First-principles data

| crystal | symmetry | case | theory | remark | ΔE_sub [eV] |
|---|---|---|---|---|---|
| Si4GeC3 | P-43m, No. 215 | nitrogen atom occupying a germanium lattice site, 1 in 4 | MACE-MPA-0 (machine-learned potential) | - | -3.00 |
| ZrTa6C7 | C2/m, No. 12 | nitrogen atom occupying a carbon lattice site (site 4 of 4), 1 in 21 | SevenNet-l3i5 (machine-learned potential) | - | -1.29 |
| antiperovskite Sr3SnO | Pm-3m, No. 221 | bismuth atom occupying a tin lattice site, 1 in 7 | r²SCAN | - | -0.13 |
| GaAlNP | Pmm2, No. 25 | tin atom occupying a gallium lattice site, 1 in 8 | GGA-PBEsol | doubtful: it includes the strain energy of another functional's geometry | 1.02 |
| TaVC2 | R-3m, No. 166 | titanium atom occupying a tantalum lattice site, 1 in 7 | GGA-PBEsol | - | -0.85 |
| LiRhAl2 | Fm-3m, No. 225 | silicon atom occupying an aluminum lattice site, 1 in 16 | vdW-DF-cx | doubtful: it includes the strain energy of another functional's geometry | 0.22 |
| Sr2TiTaO6 | P4/mmm, No. 123 | sodium atom occupying a strontium lattice site, 1 in 8 | SevenNet-l3i5 (machine-learned potential) | - | 1.30 |
| BiRuO3 | R3c, No. 161 | lead atom occupying a bismuth lattice site, 1 in 6 | PET-OMAD-S (machine-learned potential) | - | 0.02 |